Relaxed structures from a DFT study of these cases:
- bis(acetylacetonato)dicarbonylruthenium adsorbed on TiN(111), with a full layer of O in the places of the next N, and H on one O in three
- the reaction O-H* + Ru(acac)2(CO)2 → O-Ru(acac)(CO)2* + Hacac (Ru(acac)2(CO)2 = bis(acetylacetonato)dicarbonylruthenium) on TiN(111), with a full layer of O in the places of the next N, and H on one O in three
- the reaction Ru(acac)2(CO)2 → Ru(acac)2(CO)* + CO (Ru(acac)2(CO)2 = bis(acetylacetonato)dicarbonylruthenium) on TiN(111), with a full layer of O in the places of the next N, and H on one O in three

They can include metastable forms and reference structures, such as a clean host or a free molecule. Learned potentials proposed many of the starting structures, and made any amorphous part.

A slab (C12H21N63O48RuTi84), relaxed in r2SCAN+rVV10 with the first 84 atoms held:
229
Lattice="13.6884 0 0 -6.8442 11.8545 0 0 0 32.5" pbc="T T F"
O 4.563 0 6
O 1.63 0.564 6
O 12.385 1.129 6
O 9.452 1.694 6
O 6.518 2.258 6
O 3.585 2.822 6
O 0.652 3.387 6
O -2.281 3.952 6
O 8.474 4.516 6
O 5.541 5.08 6
O 2.607 5.645 6
O -0.326 6.21 6
O -3.259 6.774 6
O 7.496 7.338 6
O 4.563 7.903 6
O 1.63 8.468 6
O -1.304 9.032 6
O -4.237 9.596 6
O 6.518 10.161 6
O 3.585 10.726 6
O 0.652 11.29 6
Ti 9.126 0 6.95
Ti 6.192 0.564 6.95
Ti 3.259 1.129 6.95
Ti 0.326 1.694 6.95
Ti 11.081 2.258 6.95
Ti 8.148 2.822 6.95
Ti 5.215 3.387 6.95
Ti 2.281 3.952 6.95
Ti -0.652 4.516 6.95
Ti 10.103 5.08 6.95
Ti 7.17 5.645 6.95
Ti 4.237 6.21 6.95
Ti 1.304 6.774 6.95
Ti -1.63 7.338 6.95
Ti -4.563 7.903 6.95
Ti 6.192 8.468 6.95
Ti 3.259 9.032 6.95
Ti 0.326 9.596 6.95
Ti -2.607 10.161 6.95
Ti -5.541 10.726 6.95
Ti 5.215 11.29 6.95
N 0 0 8.17
N 10.755 0.564 8.17
N 7.822 1.129 8.17
N 4.889 1.694 8.17
N 1.956 2.258 8.17
N -0.978 2.822 8.17
N 9.778 3.387 8.17
N 6.844 3.952 8.17
N 3.911 4.516 8.17
N 0.978 5.08 8.17
N -1.956 5.645 8.17
N 8.8 6.21 8.17
N 5.866 6.774 8.17
N 2.933 7.338 8.17
N 0 7.903 8.17
N -2.933 8.468 8.17
N 7.822 9.032 8.17
N 4.889 9.596 8.17
N 1.956 10.161 8.17
N -0.978 10.726 8.17
N -3.911 11.29 8.17
Ti 4.563 0 9.389
Ti 1.63 0.564 9.389
Ti 12.385 1.129 9.389
Ti 9.452 1.694 9.389
Ti 6.518 2.258 9.389
Ti 3.585 2.822 9.389
Ti 0.652 3.387 9.389
Ti -2.281 3.952 9.389
Ti 8.474 4.516 9.389
Ti 5.541 5.08 9.389
Ti 2.607 5.645 9.389
Ti -0.326 6.21 9.389
Ti -3.259 6.774 9.389
Ti 7.496 7.338 9.389
Ti 4.563 7.903 9.389
Ti 1.63 8.468 9.389
Ti -1.304 9.032 9.389
Ti -4.237 9.596 9.389
Ti 6.518 10.161 9.389
Ti 3.585 10.726 9.389
Ti 0.652 11.29 9.389
N 9.122 0.004 10.612
N 6.196 0.567 10.613
N 3.259 1.125 10.613
N 0.323 1.697 10.612
N 11.085 2.26 10.611
N 8.147 2.819 10.613
N 5.212 3.39 10.613
N 2.286 3.953 10.612
N -0.652 4.513 10.611
N 10.1 5.084 10.612
N 7.173 5.647 10.613
N 4.237 6.206 10.613
N 1.301 6.779 10.612
N -1.627 7.341 10.612
N 9.123 7.899 10.614
N 6.189 8.471 10.613
N 3.263 9.034 10.613
N 0.325 9.594 10.613
N -2.611 10.164 10.613
N -5.537 10.727 10.613
N 5.214 11.286 10.612
Ti 0 0.002 11.834
Ti 10.755 0.566 11.831
Ti 4.89 1.695 11.836
Ti 1.957 2.259 11.833
Ti -0.979 2.824 11.848
Ti 9.777 3.389 11.833
Ti 6.845 3.951 11.836
Ti 0.979 5.082 11.831
Ti -1.956 5.646 11.832
Ti 5.868 6.777 11.837
Ti 2.935 7.34 11.834
Ti -0.002 7.905 11.85
Ti -2.935 8.469 11.833
Ti 7.82 9.032 11.837
Ti 1.956 10.163 11.832
Ti -0.978 10.727 11.834
Ti 7.821 1.129 11.852
Ti 3.912 4.518 11.851
Ti 8.8 6.21 11.851
Ti 4.888 9.598 11.852
Ti -3.911 11.291 11.852
N 1.64 0.557 13.066
N 12.386 1.142 13.064
N 9.44 1.69 13.066
N 6.528 2.251 13.071
N 3.589 2.836 13.068
N 0.641 3.385 13.064
N -2.272 3.943 13.066
N 8.476 4.527 13.068
N 5.529 5.077 13.069
N 2.618 5.638 13.066
N -0.324 6.224 13.063
N -3.271 6.77 13.066
N 7.5 7.334 13.071
N 4.566 7.918 13.071
N 1.622 8.467 13.066
N -1.296 9.024 13.067
N -4.235 9.61 13.068
N 6.507 10.156 13.068
N 3.591 10.717 13.064
N 0.653 11.302 13.068
N -2.292 11.852 13.07
Ti 3.273 1.211 14.249
Ti 0.388 1.642 14.243
Ti 11.004 2.23 14.245
Ti 2.205 3.928 14.249
Ti -0.636 4.6 14.243
Ti 10.165 5.026 14.245
Ti 7.094 5.621 14.248
Ti 1.362 6.724 14.243
Ti -4.55 7.982 14.244
Ti 0.341 9.675 14.25
Ti -5.618 10.701 14.248
Ti 5.226 11.358 14.239
Ti 2.34 11.8 14.247
Ti 6.115 0.54 14.253
Ti 8.164 2.903 14.254
Ti 5.277 3.335 14.253
Ti 4.25 6.292 14.251
Ti -1.708 7.313 14.253
Ti 6.243 8.423 14.266
Ti 3.191 9.011 14.26
Ti -2.545 10.107 14.251
O -0.002 0.003 15.266
O 10.749 0.562 15.259
O 4.888 1.694 15.272
O 1.953 2.259 15.269
O 9.782 3.385 15.274
O 6.846 3.955 15.274
O 0.977 5.083 15.265
O -1.955 5.643 15.267
O 5.867 6.771 15.267
O 2.933 7.34 15.264
O -2.937 8.468 15.269
O 7.824 9.034 15.277
O 1.954 10.16 15.274
O -0.978 10.726 15.269
O 7.827 1.125 15.386
O -0.971 2.828 15.374
O 3.91 4.52 15.383
O 8.805 6.206 15.379
O -0.008 7.902 15.355
O 4.883 9.613 15.398
O -3.912 11.291 15.382
H 7.855 1.096 16.349
H -0.937 2.852 16.335
H 3.907 4.534 16.345
H 8.821 6.192 16.341
H 0.078 7.879 16.316
H -3.911 11.292 16.344
H 4.829 9.716 16.366
H 12.511 0.451 17.148
H 7.621 7.923 17.293
H 11.403 1.771 17.642
H 6.857 6.395 17.731
O 1.349 7.724 17.767
C 11.887 0.843 17.948
C 7.321 7.293 18.139
O 4.294 10.468 18.166
C 2.259 8.208 18.274
C 4.022 11.697 18.392
O 5.111 7.909 18.572
H 8.205 7.051 18.729
H 12.524 1.057 18.814
C 6.318 8.062 18.947
C 9.743 0.312 19.081
H 9.604 1.385 19.087
Ru 3.547 8.954 19.379
C 2.001 11.421 19.853
C 6.785 8.88 19.987
H -0.093 11.715 20.033
O 2.076 10.181 20.131
H 7.851 8.862 20.162
H 7.694 1.335 20.33
C 7.667 0.258 20.477
C 3.131 7.611 20.586
O 4.77 9.9 20.748
C 6.032 9.73 20.799
O 2.881 6.778 21.332
H 7.633 0.029 21.543
H 6.54 11.611 21.648
C 6.726 10.554 21.846
H -5.891 10.374 21.875
H 6.291 10.334 22.823

A slab (C12H21N63O48RuTi84), relaxed in r2SCAN+rVV10 with the first 84 atoms held:
229
Lattice="13.6884 0 0 -6.8442 11.8545 0 0 0 32.5" pbc="T T F"
O 4.563 0 6
O 1.63 0.564 6
O 12.385 1.129 6
O 9.452 1.694 6
O 6.518 2.258 6
O 3.585 2.822 6
O 0.652 3.387 6
O -2.281 3.952 6
O 8.474 4.516 6
O 5.541 5.08 6
O 2.607 5.645 6
O -0.326 6.21 6
O -3.259 6.774 6
O 7.496 7.338 6
O 4.563 7.903 6
O 1.63 8.468 6
O -1.304 9.032 6
O -4.237 9.596 6
O 6.518 10.161 6
O 3.585 10.726 6
O 0.652 11.29 6
Ti 9.126 0 6.95
Ti 6.192 0.564 6.95
Ti 3.259 1.129 6.95
Ti 0.326 1.694 6.95
Ti 11.081 2.258 6.95
Ti 8.148 2.822 6.95
Ti 5.215 3.387 6.95
Ti 2.281 3.952 6.95
Ti -0.652 4.516 6.95
Ti 10.103 5.08 6.95
Ti 7.17 5.645 6.95
Ti 4.237 6.21 6.95
Ti 1.304 6.774 6.95
Ti -1.63 7.338 6.95
Ti -4.563 7.903 6.95
Ti 6.192 8.468 6.95
Ti 3.259 9.032 6.95
Ti 0.326 9.596 6.95
Ti -2.607 10.161 6.95
Ti -5.541 10.726 6.95
Ti 5.215 11.29 6.95
N 0 0 8.17
N 10.755 0.564 8.17
N 7.822 1.129 8.17
N 4.889 1.694 8.17
N 1.956 2.258 8.17
N -0.978 2.822 8.17
N 9.778 3.387 8.17
N 6.844 3.952 8.17
N 3.911 4.516 8.17
N 0.978 5.08 8.17
N -1.956 5.645 8.17
N 8.8 6.21 8.17
N 5.866 6.774 8.17
N 2.933 7.338 8.17
N 0 7.903 8.17
N -2.933 8.468 8.17
N 7.822 9.032 8.17
N 4.889 9.596 8.17
N 1.956 10.161 8.17
N -0.978 10.726 8.17
N -3.911 11.29 8.17
Ti 4.563 0 9.389
Ti 1.63 0.564 9.389
Ti 12.385 1.129 9.389
Ti 9.452 1.694 9.389
Ti 6.518 2.258 9.389
Ti 3.585 2.822 9.389
Ti 0.652 3.387 9.389
Ti -2.281 3.952 9.389
Ti 8.474 4.516 9.389
Ti 5.541 5.08 9.389
Ti 2.607 5.645 9.389
Ti -0.326 6.21 9.389
Ti -3.259 6.774 9.389
Ti 7.496 7.338 9.389
Ti 4.563 7.903 9.389
Ti 1.63 8.468 9.389
Ti -1.304 9.032 9.389
Ti -4.237 9.596 9.389
Ti 6.518 10.161 9.389
Ti 3.585 10.726 9.389
Ti 0.652 11.29 9.389
N 9.123 0.003 10.613
N 6.196 0.567 10.612
N 3.258 1.126 10.612
N 0.323 1.697 10.613
N 11.085 2.26 10.613
N 8.148 2.819 10.612
N 5.212 3.391 10.612
N 2.285 3.954 10.613
N -0.653 4.513 10.613
N 10.1 5.084 10.613
N 7.174 5.647 10.612
N 4.236 6.206 10.613
N 1.301 6.778 10.613
N -1.626 7.34 10.612
N 9.124 7.899 10.612
N 6.189 8.471 10.613
N 3.263 9.034 10.613
N 0.325 9.593 10.612
N -2.611 10.165 10.612
N -5.538 10.728 10.612
N 5.214 11.286 10.613
Ti -0.001 0.001 11.835
Ti 10.755 0.565 11.834
Ti 4.888 1.695 11.834
Ti 1.955 2.259 11.834
Ti 9.778 3.388 11.834
Ti 6.845 3.952 11.833
Ti 3.912 4.517 11.85
Ti 0.977 5.083 11.835
Ti -1.956 5.647 11.835
Ti 5.867 6.776 11.834
Ti 2.932 7.339 11.836
Ti -2.934 8.468 11.832
Ti 7.821 9.033 11.834
Ti 1.955 10.162 11.835
Ti -0.977 10.727 11.832
Ti -3.912 11.292 11.849
Ti 7.822 1.13 11.85
Ti -0.978 2.824 11.851
Ti 8.799 6.211 11.85
Ti 0 7.904 11.851
Ti 4.888 9.597 11.852
N 1.638 0.558 13.068
N 12.387 1.142 13.069
N 9.44 1.69 13.068
N 6.529 2.25 13.066
N 3.588 2.835 13.066
N 0.64 3.383 13.067
N -2.273 3.944 13.067
N 8.476 4.529 13.067
N 5.53 5.077 13.067
N 2.614 5.641 13.069
N -0.323 6.223 13.068
N -3.27 6.771 13.067
N 7.505 7.331 13.068
N 4.565 7.916 13.068
N 1.618 8.463 13.069
N -1.296 9.026 13.063
N -4.237 9.61 13.065
N 6.506 10.158 13.069
N 3.594 10.718 13.068
N 0.654 11.302 13.066
N -2.293 11.853 13.064
Ti 6.117 0.539 14.245
Ti 3.275 1.211 14.25
Ti 5.277 3.334 14.249
Ti 2.208 3.926 14.244
Ti -0.637 4.596 14.248
Ti 10.164 5.029 14.249
Ti 7.094 5.62 14.25
Ti 4.252 6.29 14.25
Ti -1.698 7.316 14.249
Ti -4.547 7.983 14.246
Ti 0.339 9.669 14.248
Ti -2.549 10.112 14.241
Ti -5.618 10.7 14.25
Ti 2.342 11.804 14.248
Ti 0.388 1.643 14.251
Ti 11.004 2.233 14.251
Ti 8.163 2.903 14.25
Ti 1.36 6.728 14.261
Ti 6.254 8.415 14.252
Ti 3.183 9.006 14.251
Ti 5.23 11.371 14.252
O 0.001 0.001 15.268
O 10.754 0.565 15.269
O 4.89 1.692 15.269
O 1.957 2.261 15.27
O 9.778 3.389 15.269
O 6.845 3.952 15.267
O 0.976 5.08 15.269
O -1.955 5.646 15.267
O 5.866 6.774 15.268
O 2.935 7.337 15.269
O -2.932 8.476 15.265
O 7.825 9.032 15.269
O 1.955 10.162 15.267
O -0.984 10.724 15.264
O 7.822 1.129 15.383
O -0.978 2.824 15.384
O 3.918 4.513 15.37
O 8.801 6.211 15.384
O -0.004 7.909 15.39
O 4.888 9.596 15.384
O -3.911 11.291 15.382
H 7.827 1.134 16.346
H -0.977 2.825 16.347
H 3.915 4.516 16.334
H 8.797 6.205 16.347
H 4.884 9.591 16.347
H -3.919 11.295 16.344
H -0.054 7.966 16.361
H 1.983 5.164 17.311
H -3.297 7.753 17.533
H -1.562 9.283 17.463
H 1.285 10.669 17.518
H -0.375 11.267 17.546
H -2.46 6.199 17.571
H 3.456 5.762 18.074
C 2.62 5.068 18.196
C -2.787 7.045 18.185
C 0.427 10.873 18.168
H 2.975 4.04 18.274
C -1.046 8.848 18.311
C -1.584 7.661 18.84
C 0.024 9.592 18.843
H 0.734 11.595 18.925
H -3.456 6.666 18.958
C 1.823 5.478 19.4
O 1.569 6.723 19.46
O -1.143 7.025 19.846
O 0.722 9.307 19.864
H 1.709 3.484 20.097
C 1.409 4.5 20.309
Ru 0.485 7.601 20.98
C 0.627 4.693 21.455
H 0.64 2.573 21.89
O 0.192 5.799 21.91
C 2.001 7.985 21.981
C -0.568 8.471 22.241
H -0.859 3.435 22.306
C 0.23 3.502 22.28
O 2.941 8.226 22.591
O -1.218 9.011 23.016
H 0.565 3.646 23.308

A slab (C12H21N63O48RuTi84), relaxed in r2SCAN+rVV10 with the first 84 atoms held:
229
Lattice="13.6884 0 0 -6.8442 11.8545 0 0 0 32.5" pbc="T T F"
O 4.563 0 6
O 1.63 0.564 6
O 12.385 1.129 6
O 9.452 1.694 6
O 6.518 2.258 6
O 3.585 2.822 6
O 0.652 3.387 6
O -2.281 3.952 6
O 8.474 4.516 6
O 5.541 5.08 6
O 2.607 5.645 6
O -0.326 6.21 6
O -3.259 6.774 6
O 7.496 7.338 6
O 4.563 7.903 6
O 1.63 8.468 6
O -1.304 9.032 6
O -4.237 9.596 6
O 6.518 10.161 6
O 3.585 10.726 6
O 0.652 11.29 6
Ti 9.126 0 6.95
Ti 6.192 0.564 6.95
Ti 3.259 1.129 6.95
Ti 0.326 1.694 6.95
Ti 11.081 2.258 6.95
Ti 8.148 2.822 6.95
Ti 5.215 3.387 6.95
Ti 2.281 3.952 6.95
Ti -0.652 4.516 6.95
Ti 10.103 5.08 6.95
Ti 7.17 5.645 6.95
Ti 4.237 6.21 6.95
Ti 1.304 6.774 6.95
Ti -1.63 7.338 6.95
Ti -4.563 7.903 6.95
Ti 6.192 8.468 6.95
Ti 3.259 9.032 6.95
Ti 0.326 9.596 6.95
Ti -2.607 10.161 6.95
Ti -5.541 10.726 6.95
Ti 5.215 11.29 6.95
N 0 0 8.17
N 10.755 0.564 8.17
N 7.822 1.129 8.17
N 4.889 1.694 8.17
N 1.956 2.258 8.17
N -0.978 2.822 8.17
N 9.778 3.387 8.17
N 6.844 3.952 8.17
N 3.911 4.516 8.17
N 0.978 5.08 8.17
N -1.956 5.645 8.17
N 8.8 6.21 8.17
N 5.866 6.774 8.17
N 2.933 7.338 8.17
N 0 7.903 8.17
N -2.933 8.468 8.17
N 7.822 9.032 8.17
N 4.889 9.596 8.17
N 1.956 10.161 8.17
N -0.978 10.726 8.17
N -3.911 11.29 8.17
Ti 4.563 0 9.389
Ti 1.63 0.564 9.389
Ti 12.385 1.129 9.389
Ti 9.452 1.694 9.389
Ti 6.518 2.258 9.389
Ti 3.585 2.822 9.389
Ti 0.652 3.387 9.389
Ti -2.281 3.952 9.389
Ti 8.474 4.516 9.389
Ti 5.541 5.08 9.389
Ti 2.607 5.645 9.389
Ti -0.326 6.21 9.389
Ti -3.259 6.774 9.389
Ti 7.496 7.338 9.389
Ti 4.563 7.903 9.389
Ti 1.63 8.468 9.389
Ti -1.304 9.032 9.389
Ti -4.237 9.596 9.389
Ti 6.518 10.161 9.389
Ti 3.585 10.726 9.389
Ti 0.652 11.29 9.389
N 9.123 0.002 10.613
N 6.196 0.566 10.613
N 3.258 1.127 10.613
N 0.323 1.699 10.613
N 11.085 2.26 10.614
N 8.148 2.818 10.612
N 5.21 3.389 10.612
N 2.283 3.954 10.612
N -0.653 4.514 10.615
N 10.102 5.084 10.613
N 7.175 5.647 10.61
N 4.234 6.206 10.612
N 1.3 6.778 10.614
N -1.626 7.34 10.614
N -4.562 7.899 10.611
N 6.189 8.472 10.61
N 3.262 9.034 10.613
N 0.326 9.593 10.615
N -2.61 10.164 10.613
N -5.536 10.728 10.611
N 5.213 11.287 10.612
Ti 0 0.004 11.828
Ti 10.756 0.565 11.837
Ti 4.888 1.692 11.837
Ti 1.956 2.263 11.836
Ti 9.778 3.39 11.836
Ti 6.845 3.952 11.828
Ti 3.907 4.517 11.848
Ti 0.977 5.082 11.838
Ti -1.957 5.646 11.841
Ti 5.864 6.776 11.824
Ti 2.931 7.34 11.835
Ti -2.932 8.468 11.837
Ti 7.823 9.032 11.826
Ti 1.958 10.16 11.84
Ti -0.978 10.725 11.837
Ti -3.909 11.293 11.848
Ti 7.823 1.129 11.85
Ti -0.977 2.825 11.851
Ti 8.802 6.21 11.85
Ti -0.002 7.903 11.852
Ti 4.887 9.597 11.85
N 1.64 0.559 13.063
N 12.387 1.141 13.067
N 9.441 1.689 13.067
N 6.527 2.248 13.063
N 3.584 2.835 13.068
N 0.641 3.386 13.072
N -2.278 3.949 13.075
N 8.479 4.53 13.065
N 5.529 5.079 13.055
N 2.615 5.636 13.069
N -0.324 6.224 13.071
N -3.272 6.769 13.073
N 7.505 7.334 13.058
N 4.563 7.917 13.065
N 1.624 8.466 13.075
N -1.294 9.025 13.071
N -4.233 9.606 13.062
N 6.507 10.156 13.057
N 3.595 10.714 13.071
N 0.654 11.303 13.07
N -2.294 11.851 13.07
Ti 0.387 1.64 14.245
Ti 11.003 2.234 14.248
Ti 8.16 2.902 14.237
Ti 5.271 3.336 14.235
Ti -0.637 4.598 14.25
Ti 7.1 5.627 14.235
Ti 4.255 6.288 14.24
Ti 1.366 6.724 14.249
Ti 6.248 8.418 14.246
Ti -5.613 10.694 14.232
Ti 5.228 11.357 14.243
Ti 2.345 11.802 14.249
Ti 6.114 0.539 14.253
Ti 3.274 1.208 14.254
Ti 2.204 3.926 14.263
Ti 10.157 5.039 14.273
Ti -1.707 7.315 14.254
Ti -4.549 7.974 14.254
Ti 3.194 9.01 14.274
Ti 0.342 9.677 14.252
Ti -2.547 10.114 14.25
O 6.835 3.959 15.246
O -6.833 11.849 15.25
O 10.76 0.565 15.27
O 4.891 1.7 15.272
O 1.952 2.255 15.278
O 9.772 3.386 15.274
O 0.979 5.084 15.277
O -1.954 5.646 15.275
O 5.864 6.775 15.256
O 2.937 7.332 15.276
O -2.935 8.473 15.275
O 7.824 9.034 15.257
O 1.955 10.164 15.273
O -0.979 10.726 15.275
O 7.824 1.131 15.382
O -0.98 2.823 15.384
O 3.928 4.521 15.374
O 8.774 6.226 15.391
O 0.001 7.904 15.387
O 4.909 9.587 15.39
O -3.925 11.286 15.374
H 7.848 1.109 16.344
H -0.998 2.853 16.346
H 4.064 4.559 16.33
H 8.583 6.318 16.347
H 0.004 7.902 16.35
H 5.091 9.504 16.349
H -4.05 11.242 16.331
H 8.536 4.134 17.195
H 5.132 11.671 17.238
H 2.8 6.338 17.507
H -2.804 9.43 17.525
H -0.336 0.826 17.739
H 7.185 3.116 17.749
C 7.753 4.023 17.943
O 7.44 6.364 17.87
O 6.238 9.435 17.874
C 6.866 5.225 18.016
C 6.818 10.571 18.02
C 5.939 11.78 17.959
H 5.116 4.047 18.255
C 5.505 5.058 18.299
C -5.508 10.732 18.301
H -5.115 11.741 18.257
H 2.88 4.792 18.375
C 3.124 5.853 18.436
C -3.13 9.926 18.447
H -2.88 10.985 18.379
C 4.596 6.088 18.59
C -4.604 9.699 18.596
H 8.237 3.936 18.923
H 12.33 0.027 18.952
O 4.905 7.256 18.991
O -4.919 8.533 18.998
Ru 6.836 7.896 19.222
H 2.578 6.314 19.258
H -2.592 9.469 19.277
C 7.301 6.689 20.537
C 6.367 9.1 20.539
O 7.6 5.967 21.378
O 6.067 9.822 21.379

A slab (C12H21N63O48RuTi84), relaxed in r2SCAN+rVV10 with the first 84 atoms held:
229
Lattice="13.6884 0 0 -6.8442 11.8545 0 0 0 32.5" pbc="T T F"
O 4.563 0 6
O 1.63 0.564 6
O 12.385 1.129 6
O 9.452 1.694 6
O 6.518 2.258 6
O 3.585 2.822 6
O 0.652 3.387 6
O -2.281 3.952 6
O 8.474 4.516 6
O 5.541 5.08 6
O 2.607 5.645 6
O -0.326 6.21 6
O -3.259 6.774 6
O 7.496 7.338 6
O 4.563 7.903 6
O 1.63 8.468 6
O -1.304 9.032 6
O -4.237 9.596 6
O 6.518 10.161 6
O 3.585 10.726 6
O 0.652 11.29 6
Ti 9.126 0 6.95
Ti 6.192 0.564 6.95
Ti 3.259 1.129 6.95
Ti 0.326 1.694 6.95
Ti 11.081 2.258 6.95
Ti 8.148 2.822 6.95
Ti 5.215 3.387 6.95
Ti 2.281 3.952 6.95
Ti -0.652 4.516 6.95
Ti 10.103 5.08 6.95
Ti 7.17 5.645 6.95
Ti 4.237 6.21 6.95
Ti 1.304 6.774 6.95
Ti -1.63 7.338 6.95
Ti -4.563 7.903 6.95
Ti 6.192 8.468 6.95
Ti 3.259 9.032 6.95
Ti 0.326 9.596 6.95
Ti -2.607 10.161 6.95
Ti -5.541 10.726 6.95
Ti 5.215 11.29 6.95
N 0 0 8.17
N 10.755 0.564 8.17
N 7.822 1.129 8.17
N 4.889 1.694 8.17
N 1.956 2.258 8.17
N -0.978 2.822 8.17
N 9.778 3.387 8.17
N 6.844 3.952 8.17
N 3.911 4.516 8.17
N 0.978 5.08 8.17
N -1.956 5.645 8.17
N 8.8 6.21 8.17
N 5.866 6.774 8.17
N 2.933 7.338 8.17
N 0 7.903 8.17
N -2.933 8.468 8.17
N 7.822 9.032 8.17
N 4.889 9.596 8.17
N 1.956 10.161 8.17
N -0.978 10.726 8.17
N -3.911 11.29 8.17
Ti 4.563 0 9.389
Ti 1.63 0.564 9.389
Ti 12.385 1.129 9.389
Ti 9.452 1.694 9.389
Ti 6.518 2.258 9.389
Ti 3.585 2.822 9.389
Ti 0.652 3.387 9.389
Ti -2.281 3.952 9.389
Ti 8.474 4.516 9.389
Ti 5.541 5.08 9.389
Ti 2.607 5.645 9.389
Ti -0.326 6.21 9.389
Ti -3.259 6.774 9.389
Ti 7.496 7.338 9.389
Ti 4.563 7.903 9.389
Ti 1.63 8.468 9.389
Ti -1.304 9.032 9.389
Ti -4.237 9.596 9.389
Ti 6.518 10.161 9.389
Ti 3.585 10.726 9.389
Ti 0.652 11.29 9.389
N 9.123 0.004 10.613
N 6.195 0.567 10.613
N 3.258 1.125 10.614
N 0.323 1.697 10.614
N 11.085 2.26 10.613
N 8.147 2.819 10.612
N 5.211 3.39 10.612
N 2.285 3.953 10.612
N -0.653 4.512 10.613
N 10.1 5.083 10.613
N 7.175 5.647 10.612
N 4.236 6.205 10.611
N 1.3 6.777 10.612
N -1.627 7.34 10.612
N 9.125 7.9 10.613
N 6.19 8.472 10.612
N 3.263 9.035 10.611
N 0.324 9.593 10.612
N -2.611 10.165 10.613
N -5.537 10.728 10.614
N 5.215 11.288 10.613
Ti 0 0.001 11.837
Ti 10.757 0.565 11.835
Ti 4.887 1.696 11.838
Ti 1.955 2.259 11.838
Ti 9.777 3.387 11.836
Ti 6.845 3.951 11.832
Ti 3.911 4.516 11.85
Ti 0.976 5.081 11.832
Ti -1.956 5.645 11.834
Ti 5.868 6.776 11.829
Ti 2.933 7.339 11.828
Ti -0.002 7.903 11.849
Ti -2.933 8.469 11.836
Ti 7.822 9.032 11.836
Ti 1.955 10.162 11.832
Ti -0.978 10.727 11.834
Ti 7.822 1.13 11.85
Ti -0.979 2.823 11.852
Ti 8.8 6.21 11.85
Ti 4.889 9.6 11.85
Ti -3.912 11.292 11.853
N 1.639 0.557 13.071
N 12.387 1.139 13.072
N 9.439 1.691 13.067
N 6.526 2.253 13.069
N 3.587 2.837 13.07
N 0.642 3.384 13.07
N -2.272 3.943 13.068
N 8.477 4.528 13.066
N 5.531 5.076 13.061
N 2.614 5.638 13.062
N -0.325 6.223 13.067
N -3.269 6.771 13.069
N 7.506 7.333 13.066
N 4.565 7.918 13.061
N 1.619 8.464 13.063
N -1.295 9.024 13.068
N -4.235 9.61 13.07
N 6.506 10.158 13.071
N 3.596 10.718 13.068
N 0.652 11.303 13.065
N -2.294 11.851 13.07
Ti 6.115 0.54 14.25
Ti 11.003 2.232 14.25
Ti -0.637 4.596 14.247
Ti 10.166 5.027 14.248
Ti 7.095 5.623 14.239
Ti 4.25 6.288 14.236
Ti 1.366 6.726 14.246
Ti 3.186 9.003 14.25
Ti 0.338 9.675 14.245
Ti 2.34 11.804 14.24
Ti 3.274 1.212 14.254
Ti 0.387 1.641 14.253
Ti 8.161 2.904 14.25
Ti 5.27 3.339 14.255
Ti 2.212 3.927 14.253
Ti -1.705 7.313 14.255
Ti -4.548 7.984 14.251
Ti 6.25 8.417 14.25
Ti -2.546 10.109 14.252
Ti -5.618 10.699 14.253
Ti 5.228 11.368 14.261
O 0 0.001 15.273
O 10.751 0.564 15.275
O 4.89 1.696 15.272
O 1.954 2.261 15.274
O 9.776 3.387 15.27
O 6.843 3.956 15.273
O 0.976 5.086 15.267
O -1.955 5.644 15.269
O 5.86 6.773 15.259
O 2.936 7.335 15.26
O -2.934 8.468 15.269
O 7.82 9.028 15.271
O 1.956 10.155 15.251
O -0.974 10.726 15.27
O 7.82 1.128 15.381
O -0.978 2.824 15.384
O 3.915 4.536 15.371
O 8.803 6.207 15.377
O 0.007 7.904 15.384
O 4.884 9.588 15.392
O -3.911 11.29 15.385
H 7.816 1.12 16.344
H -0.984 2.824 16.347
H 3.975 4.687 16.332
H 8.813 6.196 16.34
H 0.045 7.901 16.347
H -3.911 11.282 16.347
H 4.873 9.535 16.356
H 6.842 5.13 17.389
H 9.591 0.106 17.508
H 1.453 4.623 17.453
H 1.505 10.687 17.469
H 7.142 6.887 17.584
H 2.593 3.362 17.939
H 4.739 4.245 18.067
C 6.759 5.984 18.059
C 2.14 11.284 18.116
C 2.074 4.258 18.278
C 4.39 5.215 18.405
C 5.346 6.243 18.488
C 3.018 5.348 18.691
H 8.37 0.034 18.791
O 5.126 7.41 18.941
O 2.798 9.148 18.882
C 3.026 10.398 18.947
H 7.349 5.799 18.963
H 1.414 4.017 19.112
O 2.465 6.34 19.264
H 10.972 0.232 19.589
C 4.016 11.019 19.721
Ru 3.561 7.785 20.254
C 4.87 10.407 20.641
H 12.74 0.413 21.038
O 4.831 9.193 21.023
H 6.925 10.823 20.97
C 5.957 11.213 21.292
C 2.18 8.202 21.418
C 4.213 6.538 21.465
O 1.319 8.464 22.13
O 4.623 5.782 22.223
H 5.905 11.089 22.374
